With PBE0-D3(BJ)/SMD//B3LYP-D4, we obtain for the aqueous cleavage of the Ge-Si bond of Ge(SiH3)3-SiH3 (a cluster model of SiGe) by NH2O⁻ (3 further explicit waters, etchant at 1 mol/L, direct path with no adduct) (remark: this method missed its lab check) a ΔG(separated reactants → reactant complex) at 25 °C of 31.7 kJ mol⁻¹, a ΔG of the intermediate vs. separated reactants (bond broken, new group bound to the center, 25 °C) of 127.4 kJ mol⁻¹, a ΔG_TS2 (Ge-O bond forming + H transfer, T = 25 °C, relative to the free reactants) of 144.3 kJ mol⁻¹ and a ΔG of the product complex vs. separated reactants (25 °C) of 75.8 kJ mol⁻¹. With ωB97M-V/C-PCM//B3LYP-D4, we obtain for NH3-assisted hydrolysis of the Ge–Si bond in the SiGe cluster model GeH2(OH)-SiH3 in aqueous solution (3 further explicit waters, etchant at 1 mol/L, direct path with no adduct) (remark: this method missed its lab check) a ΔG(separated reactants → reactant complex) at 25 °C of 25.9 kJ mol⁻¹, a first-step Gibbs energy barrier relative to the infinitely separated reactants (Ge–O bond making, Ge–Si bond breaking and H transfer, 25 °C) of 127.2 kJ mol⁻¹, a ΔG of the intermediate vs. separated reactants (bond broken, new group bound to the center, 25 °C) of 113.6 kJ mol⁻¹, a relative free energy of the second transition structure (H transfer) at 25 °C, with the sum of the isolated reactants set to zero of 126.4 kJ mol⁻¹ and a ΔG of the product complex vs. separated reactants (25 °C) of 0.6 kJ mol⁻¹. Calculations on Si-O bond breaking by H2F3⁻ in the water-solvated Si(CH3)2(OH)-OSiH3 cluster model of a low-permittivity organosilicate (3 further explicit waters, etchant at 1 mol/L, associative path) with PBE0-D3(BJ)/SMD//B3LYP-D4 (remark: this method missed its lab check) yield a ΔG(separated reactants → reactant complex) at 25 °C of 18.5 kJ mol⁻¹, a relative Gibbs energy of TS1 (Si-F formation, 25 °C, separated reactants taken as zero) of 78.0 kJ mol⁻¹, a free energy ΔG of the reaction intermediate referenced to infinitely separated reactants (adduct, 25 °C) of 68.0 kJ mol⁻¹, a ΔG(separated reactants → TS2) for Si–O bond cleavage with transfer of hydrogen at 25 °C of 72.0 kJ mol⁻¹ and a ΔG of the product complex vs. separated reactants (25 °C) of 15.1 kJ mol⁻¹. With PBE0-D3(BJ)/SMD//B3LYP-D4, we obtain for H3PO4-mediated Si–O bond scission in the SiO2 model cluster Si(OSiH3)F2-OSiH3 in water (no further explicit waters, etchant at 1 mol/L, associative path) (remark: this method missed its lab check) a ΔG(separated reactants → reactant complex) at 25 °C of 27.9 kJ mol⁻¹, a relative Gibbs energy of TS1 (Si-O formation, 25 °C, separated reactants taken as zero) of 46.2 kJ mol⁻¹, a free energy ΔG of the reaction intermediate referenced to infinitely separated reactants (adduct, 25 °C) of 36.9 kJ mol⁻¹, a ΔG(separated reactants → TS2) for Si–O bond cleavage with transfer of hydrogen at 25 °C of 59.0 kJ mol⁻¹ and a ΔG of the product complex vs. separated reactants (25 °C) of 37.4 kJ mol⁻¹. Calculations on the aqueous-phase H3O⁺-promoted hydrolysis of the Si–O linkage in a Si(OH)3-OSi(NH2)3 cluster representing silicon oxynitride (3 further explicit waters, etchant at 1 mol/L, associative path) with LC-ωPBE-D3(BJ)/SMD//B3LYP-D4 (remark: this method missed its lab check) yield a ΔG(separated reactants → reactant complex) at 25 °C of -22.5 kJ mol⁻¹, a G_rel of the 1st TS (Si–O formation with 2-fold H transfer, 25 °C, separated reactants as reference) of 47.2 kJ mol⁻¹, a free energy ΔG of the reaction intermediate referenced to infinitely separated reactants (adduct, 25 °C) of 29.2 kJ mol⁻¹, a G(TS2) − G(separated reactants) for the Si–O bond-breaking step at 25 °C of 75.8 kJ mol⁻¹ and a ΔG of the product complex vs. separated reactants (25 °C) of -1.9 kJ mol⁻¹. With ωB97M-V/SMD//B3LYP-D4, we obtain for the reaction in which HO2⁻ in water oxidizes the silicon–silicon bond of the Si model cluster Si(SiH3)F2-SiH3 (1 further explicit water, etchant at 1 mol/L, multistep oxidation) (remark: this method missed its lab check; with so few waters the separated reactants lie too high, so the etchant seems too reactive) a ΔG(separated reactants → reactant complex) at 25 °C of 17.7 kJ mol⁻¹, a Gibbs free energy of the first intermediate (adduct) relative to the separated reactants at 25 °C of 5.6 kJ mol⁻¹, a relative free energy of the second TS (reference: separated reactants), new Si–O bond forming as an Si–O bond breaks, 25 °C of 9.2 kJ mol⁻¹, a Gibbs energy of intermediate II relative to the separated reactants, prior to bond cleavage, 25 °C of -6.6 kJ mol⁻¹, a Gibbs energy of the third transition state relative to the separated reactants (Si-O forms and Si-O breaks, 25 °C) of 2.6 kJ/mol and a Gibbs energy ΔG at 25 °C of the third intermediate (an adduct) referenced to infinitely separated reactants of -59.0 kJ mol⁻¹. With r²SCAN-D4/SMD//B3LYP-D4, we obtain for Si–O bond cleavage in the silicon oxynitride cluster model Si(OH)3-OSi(NH2)3 by OH⁻ in aqueous solution (3 further explicit waters, etchant at 1 mol/L, associative path) (remark: this method missed its lab check) a ΔG(separated reactants → reactant complex) at 25 °C of -17.2 kJ mol⁻¹, a relative Gibbs energy of TS1 (Si-O formation, 25 °C, separated reactants taken as zero) of 44.6 kJ mol⁻¹, a free energy ΔG of the reaction intermediate referenced to infinitely separated reactants (adduct, 25 °C) of 14.0 kJ mol⁻¹, a G(TS2) − G(separated reactants) for the Si–O bond-breaking step at 25 °C of 26.7 kJ mol⁻¹ and a ΔG of the product complex vs. separated reactants (25 °C) of -17.4 kJ mol⁻¹. With ωB97M-V/C-PCM//B3LYP-D4, we obtain for the aqueous oxidation of the Si-H bond of SiH(NH2)2-H (a cluster model of hydrogen-rich nitride or polysilazane) by peracetic acid (3 further explicit waters, etchant at 1 mol/L, multistep oxidation) (remark: this method missed its lab check) a ΔG(separated reactants → reactant complex) at 25 °C of 36.9 kJ mol⁻¹, a free energy ΔG of the reaction intermediate referenced to infinitely separated reactants (adduct, 25 °C) of -14.7 kJ mol⁻¹, a ΔG‡ of TS2 measured from the separated reactants at 25 °C (H–O formation with Si–H and O–O scission) of 42.8 kJ mol⁻¹ and a ΔG of the product complex vs. separated reactants (25 °C) of -493.8 kJ mol⁻¹.